Simulation summary

| compound | space group | case | theory | result | experiment |
|---|---|---|---|---|---|
| M-TaYO4 | - | O-site As (AsO) (3-fold site), on 1 of 16 sublattice sites | HSE06 | a 7.120 Å; unit-cell parameter b 11.33 Å; unit cell dimension c 5.079 Å; avg. dopant–NN distance 2.453 Å; relative change in volume per atom 5.741 % | - |
| kyanite (Al2SiO5) | P-1 | Al-site W (WAl) (site 1 of 4), on 1 of 8 sublattice sites | HSE06 | calculated largest energy gap near the Fermi level 3.246 eV; calculated highest occupied to lowest unoccupied eigenvalue gap 3.204 eV; net spin magnetisation per cell 3 Bohr magnetons; highest spin moment of any atom 1.638 Bohr magnetons | undoped Al2SiO5 (kyanite, P-1): band gap 9.4 eV (300 K, normal-incidence specular reflectance) |
| Rb2GeBr2I2 | I4/mmm | (100) surface, 13.6 Å film | HSE06 | calculated lowest direct bandgap 2.069 eV | - |
| tetragonal rutile VO2 | - | vanadium-site Ga (Ga_V), on 1 of 8 sublattice sites | optB88-vdW | electronic density of states near the Fermi level (within about 0.4 eV) 0.467 states/eV per atom; spin polarisation in the vicinity of the Fermi level 78.14 %; net spin magnetisation per cell 5.997 Bohr magnetons; highest spin moment of any atom 1.200 Bohr magnetons | - |